Q: What does PET-OMat-S (machine-learned potential) give for Ga3VO7 (space group R3m)?
A: The incompressibility is 128 GPa.

Q: What does PET-MAD-S 1.6 (machine-learned potential) give for SnCdS2 (space group P-3m1)?
A: The incompressibility is 64 GPa.

Q: What does r2SCAN meta-GGA give for LuSbSe (space group I4/mmm)?
A: The incompressibility is 77 GPa.

Task: estimate the DFT (PBEsol) result for Mg2CdHgS2Se2 (space group Pmm2).
Answer: incompressibility 54 GPa

Task: estimate the DFT (PBEsol) result for Au3Cu2 (space group Immm).
Answer: incompressibility 169 GPa

Task: estimate the DFT-LDA result for SbAlSe3 (space group R3m).
Answer: incompressibility 43 GPa

Task: estimate the HSE06 hybrid DFT result for SrCaZn (space group P4/nmm).
Answer: incompressibility 21 GPa

Task: estimate the PET-OMAD-S (machine-learned potential) result for Mg2CdP2 (space group P3m1).
Answer: incompressibility 64 GPa

Task: estimate the PET-OMat-S (machine-learned potential) result for RbLaSSe (space group R3m).
Answer: incompressibility 33 GPa

Task: estimate the PET-MAD-S 1.6+D3(BJ) (machine-learned potential) result for AuSnAs (space group R3m).
Answer: incompressibility 50 GPa

Q: What does DFT-LDA give for Ga2AlAsSb2 (space group I-4m2)?
A: The incompressibility is 70 GPa.

Task: estimate the DFT (PBEsol) result for Cu2ZrSe3 (space group C2/m).
Answer: incompressibility 54 GPa

Task: estimate the DFT (PBEsol) result for FeNi2ZnN (space group P4/mmm).
Answer: incompressibility 208 GPa

Q: What does HSE06 hybrid DFT give for Zr2AuAg (space group Pmmm) (remark: doubtful: it relaxed to a cell whose proportions differ from the given one's by over 8%)?
A: The incompressibility is 116 GPa.

Task: estimate the PET-OMat-S (machine-learned potential) result for Pb3HgSe4 (space group P4/mmm).
Answer: incompressibility 46 GPa

Task: estimate the MACE-MPA-0 (machine-learned potential) result for Ga3InN3As (space group P3m1) (remark: doubtful: the cell is unstable against strain in DFT).
Answer: incompressibility 40 GPa

When Be (P63/mmc) is measured, the bulk modulus is 120.4 GPa (300 K).
Task: estimate the r2SCAN meta-GGA result for Be (space group P63/mmc).
Answer: incompressibility 125 GPa

Q: What does DFT (PBEsol) give for Nb4W2Mo3 (space group P-3m1)?
A: The incompressibility is 244 GPa.

Q: What does SevenNet-0 (machine-learned potential) give for MoRu3Co2 (space group P-6m2)?
A: The incompressibility is 249 GPa.

Task: estimate the PET-OMat-S+D3(BJ) (machine-learned potential) result for HfZr4S3Se7 (space group P3m1).
Answer: incompressibility 41 GPa

Q: What does PET-OMat-S (machine-learned potential) give for CsRbLi2Se2 (space group P4mm)?
A: The incompressibility is 18 GPa.

Q: What does DFT (PBEsol) give for InAl3N2P2 (space group Cm)?
A: The incompressibility is 104 GPa.

Task: estimate the MACE-MPA-0 (machine-learned potential) result for Y6Si3Te2S (space group C2/m).
Answer: incompressibility 66 GPa

Task: estimate the HSE06 hybrid DFT result for La3SnO (space group Pm-3m).
Answer: incompressibility 74 GPa

Task: estimate the PET-OMAD-S (machine-learned potential) result for zinc-blende SiGe (at 1.5 GPa).
Answer: incompressibility 83 GPa

Q: What does PET-OMat-S (machine-learned potential) give for La2ZnCu3 (space group Pmm2)?
A: The incompressibility is 60 GPa.

Q: What does DFT (PBEsol) give for In2AlGa3P6 (space group P1)?
A: The incompressibility is 79 GPa.

Task: estimate the PET-MAD-S 1.6 (machine-learned potential) result for InAl4NAs4 (space group R3m).
Answer: incompressibility 76 GPa

Q: What does SevenNet-0 (machine-learned potential) give for Cd6Te5Se (space group P31m)?
A: The incompressibility is 36 GPa.

Task: estimate the SevenNet-l3i5 (machine-learned potential) result for Ti4AlC2Se (space group P-6m2).
Answer: incompressibility 136 GPa

Task: estimate the DFT (PBEsol) result for TaNbAu2 (space group P4/mmm).
Answer: incompressibility 209 GPa

Q: What does Stillinger-Weber (force field) give for Zn5S2SeTe2 (space group R3m)?
A: The incompressibility is 96 GPa.